{"compound": "Tl2RuCl2Br4", "space_group": "C2/m", "system": "(110) surface, 5.7 Å film", "method": "HSE06 hybrid DFT", "magnetic moment [μ_B/atom]": 0.22}
{"compound": "La2CrAl3", "space_group": "P63/mmc", "system": "(10-10) face, 4.9 Å film", "method": "PBEsol+SOC", "magnetic moment [μ_B/atom]": 0.47}
{"compound": "MoFe4", "space_group": "I4/mmm", "system": "(1 0 1) face, 8.4 Å film", "method": "DFT (PBEsol)", "magnetic moment [μ_B/atom]": 1.83}
{"compound": "YMo2W2Cu3O12", "space_group": "C2/m", "method": "DFT (PBEsol)", "magnetic moment [μ_B/atom]": 0.03}
{"compound": "MnTeMoO6", "space_group": "P21212", "system": "atomically thin sheet, 1 layer", "method": "HSE06 hybrid DFT", "remark": "not the ground state", "magnetic moment [μ_B/atom]": 0.56}
{"compound": "Co2Al3", "space_group": "R-3m", "system": "(10-11) face, 9.4 Å film", "method": "r2SCAN+rVV10", "magnetic moment [μ_B/atom]": 0.48}
{"compound": "WCo2Pt", "space_group": "I-4m2", "method": "DFT (PBEsol)", "magnetic moment [μ_B/atom]": 0.34}
{"compound": "WCrFeAl", "space_group": "F-43m", "system": "(1 1 0) face, 4.1 Å film", "method": "HSEsol", "magnetic moment [μ_B/atom]": 1.10}
{"compound": "Co6Ga5Ge", "space_group": "Cmmm", "method": "HSE06 hybrid DFT", "magnetic moment [μ_B/atom]": 0.40}
{"compound": "CaFeO2Cl", "space_group": "C2/m", "system": "(1 0 0) face, 14.1 Å film", "method": "HSE06 hybrid DFT", "remark": "not the ground state", "magnetic moment [μ_B/atom]": 0.87}
{"compound": "MgMnTeSe", "space_group": "Pmm2", "method": "HSE06 hybrid DFT", "magnetic moment [μ_B/atom]": 1.25}
{"compound": "TiCoAl", "space_group": "P-62m", "system": "(10-10) face, 8.0 Å film", "method": "r2SCAN meta-GGA", "magnetic moment [μ_B/atom]": 0.08}
{"compound": "MoIr3Co2", "space_group": "P-1", "method": "r2SCAN meta-GGA", "magnetic moment [μ_B/atom]": 0.54}
{"compound": "Ni8N", "space_group": "Fm-3m", "system": "(111) surface, 8.2 Å film", "method": "r2SCAN+rVV10", "magnetic moment [μ_B/atom]": 0.51}
{"compound": "Ir5CoAl4", "space_group": "P4/mmm", "method": "HSE06 hybrid DFT", "magnetic moment [μ_B/atom]": 0.26}
{"compound": "NbCo3", "space_group": "Pmmn", "system": "(0 0 1) face, 9.0 Å film", "method": "DFT (PBEsol)", "remark": "doubtful", "magnetic moment [μ_B/atom]": 0.47}
{"compound": "CoPtSi", "space_group": "F-43m", "system": "(110) surface, 5.8 Å film", "method": "r2SCAN meta-GGA", "magnetic moment [μ_B/atom]": 0.38}
{"compound": "LaFeSi2", "space_group": "R-3m", "system": "(11-20) surface, 3.9 Å film", "method": "DFT (PBEsol)", "magnetic moment [μ_B/atom]": 0.63}
{"compound": "Ni2H", "space_group": "P-3m1", "system": "(10-10) face, 10.9 Å film", "method": "r2SCAN meta-GGA", "magnetic moment [μ_B/atom]": 0.31}
{"compound": "CoPtCu2", "space_group": "I-4m2", "method": "SCAN+rVV10", "remark": "doubtful: the run may have ended in a false, metastable or unconverged electronic or spin state", "magnetic moment [μ_B/atom]": 0.61}
{"compound": "CuFeSb", "system": "(100) film, about 8 Å thick, with Au for the outermost Cu", "method": "r2SCAN meta-GGA", "magnetic moment [μ_B/atom]": 0.87}
{"compound": "FeNbGe2", "space_group": "P4/nmm", "system": "(1 0 0) face, 5.4 Å film", "method": "DFT (PBEsol)", "magnetic moment [μ_B/atom]": 0.45}
{"compound": "Fe2Pt3Ni4", "space_group": "C2/m", "method": "HSE06 hybrid DFT", "magnetic moment [μ_B/atom]": 1.29}
{"compound": "Ca3FeN3", "space_group": "Cmcm", "system": "(0 0 1) face, 12.4 Å film", "method": "MS1", "magnetic moment [μ_B/atom]": 0.43}
{"compound": "Ti2V4W3", "space_group": "P-3m1", "system": "(10-11) face, 10.2 Å film", "method": "vdW-DF-C09", "magnetic moment [μ_B/atom]": 0.30}
{"compound": "Cr2Rh2C", "system": "(10-11)-oriented slab, about 9 Å thick (on the ordered crystal's own axes)", "method": "r2SCAN meta-GGA", "remark": "doubtful", "magnetic moment [μ_B/atom]": 0.27}
{"compound": "Mn2Ga2Ge", "space_group": "P-3m1", "system": "(10-10) face, 3.5 Å film", "method": "r2SCAN meta-GGA", "magnetic moment [μ_B/atom]": 1.53}
{"compound": "Fe4Pt4Pd2MnNi5", "space_group": "P2/m", "method": "HSE06 hybrid DFT", "magnetic moment [μ_B/atom]": 1.59}
{"compound": "YFeGe", "space_group": "I4/mmm", "system": "(1 0 0) face, 8.0 Å film", "method": "DFT (PBEsol)", "magnetic moment [μ_B/atom]": 0.40}
{"compound": "Mn2HfWO8", "space_group": "Cmmm", "system": "(0 1 0) face, 7.0 Å film", "method": "HSE06 hybrid DFT", "remark": "not the ground state", "magnetic moment [μ_B/atom]": 0.67}
{"compound": "Pd3Ni", "system": "(0001)-oriented slab, about 9 Å thick", "method": "r2SCAN meta-GGA", "magnetic moment [μ_B/atom]": 0.49}
{"compound": "MnCo5Ga4", "space_group": "P4/mmm", "method": "BEEF-vdW", "magnetic moment [μ_B/atom]": 0.48}